DFT results

compound, system, theory, remark, result
H-terminated Si(110) (except at the reaction site), "reaction Si3H8(g) → Si3H7* + H* (dissociative adsorption) at two bonded surface atoms (bare Si and bare Si), A_cell = 1.25 nm²", HSE06-D3(BJ)//r2SCAN+rVV10 with a ωB97M-V cluster correction, r2SCAN+rVV10 missed its lab check on barriers, barrier height ΔE‡ referenced to the adsorbed reactant state 0.54 eV; energy of the activated complex with the isolated reactants taken as zero -0.18 eV; backward energy barrier 2.38 eV; overall activation energy (maximum energy increase from any state to any later state) 0.54 eV
amorphous SiO2 with 4.1 OH per nm², "etch step (*O)Si(OH)3 + H2O(g) → *OH + Si(OH)4(g) (H2O breaking the last Si-O back bond, with a neighbouring group of the surface as the proton's relay; once the site has reacted with 1 H2O), at a site where one Si atom starts bonded to O at 1.61, O at 1.62, O at 1.63, O at 1.64 Å, 1.45 nm² cell", ωB97M-V//r2SCAN+rVV10, "r2SCAN+rVV10 missed its lab check on barriers; one patch of a glass that a learned potential made; one site of one small amorphous model; the surface is metastable, as it has a lower form", "intrinsic barrier from the adsorbed state 1.35 eV; relative energy of the transition state, with the separated reactants as zero 0.76 eV; reverse reaction barrier with the products still adsorbed 1.24 eV; maximum energy climb along the path through desorption, from any state to a later one 1.37 eV"